DFT results

- L12 Al₃Lu: DFT (PBE) (remark: doubtful) mean density of states in a window of roughly ±0.2 eV centred on E_F 0.342 states/eV per atom
- Al₂CeGa₂ (No. 139): DFT (PBE) (remark: doubtful) mean density of states in a window of roughly ±0.2 eV centred on E_F 1.317 states/eV per atom, DOS spin polarization near E_F 59.37 %
- MnMo (No. 65): LAK (remark: doubtful) mean density of states in a window of roughly ±0.2 eV centred on E_F 0.906 states/eV per atom, Fermi-surface average of v_F 4.707 10⁵ m/s, DOS spin polarization near E_F -11.30 %, largest atomic spin magnetic moment 2.983 μB
- In₂MnSr (No. 129), lattice parameters set to SrMnBi₂ values: DFT (PBE) mean density of states in a window of roughly ±0.2 eV centred on E_F 0.934 states/eV per atom, largest atomic spin magnetic moment 3.515 μB
- MoTi (No. 65), under uniaxial strain of +0.5% in the [010] direction: DFT (PBE) mean density of states in a window of roughly ±0.2 eV centred on E_F 1.204 states/eV per atom, Fermi-surface average of v_F 4.403 10⁵ m/s, strain energy E_s 0.114 meV/atom, stress along the uniaxial loading direction (positive for tension) 0.765 GPa
- L1₁-ordered CuPt: DFT (r2SCAN) mean density of states in a window of roughly ±0.2 eV centred on E_F 0.389 states/eV per atom, Fermi-surface average of v_F 8.025 10⁵ m/s
- monoclinic Cr₃Se₄, under uniaxial strain of +2% in the [010] direction: DFT (PBE) mean density of states in a window of roughly ±0.2 eV centred on E_F 0.329 states/eV per atom, DOS spin polarization near E_F 86.53 %, largest atomic spin magnetic moment 3.385 μB, strain energy E_s 2.154 meV/atom, stress along the uniaxial loading direction (positive for tension) 1.761 GPa [lab value: unstrained Cr3Se4 (C2/m): ordered moment = 4 μB (for Cr, 4.2 K, Cr I site)]
- ReS₄W (No. 187), external pressure of 2 GPa: rev-vdW-DF2 mean density of states in a window of roughly ±0.2 eV centred on E_F 0.580 states/eV per atom, largest atomic spin magnetic moment 0.001 μB
- Pd5IrGeSi2 (Amm2), -3% biaxial strain in the (010) plane: DFT (r2SCAN) mean density of states in a window of roughly ±0.2 eV centred on E_F 0.329 states/eV per atom, strain energy E_s 7.946 meV/atom, mean in-plane stress σ_∥ (positive = tensile) -2.865 GPa
- NbO₆Sr₂Zr (No. 87), under biaxial strain of +1.2% in the (100) plane: DFT (LDA) mean density of states in a window of roughly ±0.2 eV centred on E_F 0.228 states/eV per atom, strain energy E_s 3.956 meV/atom, mean in-plane stress σ_∥ (positive = tensile) 3.929 GPa
- Au6SnGe (Pmm2): DFT (PBEsol) mean density of states in a window of roughly ±0.2 eV centred on E_F 0.287 states/eV per atom
- Ga₂PbTe₄, sheet: DFT (r2SCAN) mean density of states in a window of roughly ±0.2 eV centred on E_F 0.198 states/eV per atom
- CoGe₄Ni (No. 166), ε = +1% along [0001], all other strain components zero: DFT (PBEsol) mean density of states in a window of roughly ±0.2 eV centred on E_F 0.348 states/eV per atom, strain energy E_s 0.785 meV/atom, stress along the uniaxial loading direction (positive for tension) 1.857 GPa
- O₃TiY (No. 221): TPSS mean density of states in a window of roughly ±0.2 eV centred on E_F 0.381 states/eV per atom
- ScNbC2 (R-3m), +1% biaxial strain in the (0001) plane: DFT (PBEsol) mean density of states in a window of roughly ±0.2 eV centred on E_F 0.162 states/eV per atom, Fermi-surface average of v_F 5.203 10⁵ m/s, strain energy E_s 3.464 meV/atom, mean in-plane stress σ_∥ (positive = tensile) 4.903 GPa
- fcc copper: DFT (PBE) mean density of states in a window of roughly ±0.2 eV centred on E_F 0.297 states/eV per atom, Fermi-surface average of v_F 10.91 10⁵ m/s